crystal & method & Ti–N distance in the transition state, breaking bond [angstrom] & magnitude of the TS imaginary frequency with the slab atoms held fixed [cm-1] & net Bader charge on the adsorbate in the activated complex [e] & ΔE$_{ZPE}$‡ for the forward reaction [eV] \\
\hline
the reaction Ti(N(CH3)2)2N* → Ti(N(CH3)2)N* + N(CH3)2* on N/Ti-terminated TiN(100) & rev-vdW-DF2 & 3.85 & 144 & -0.80 & -0.08 \\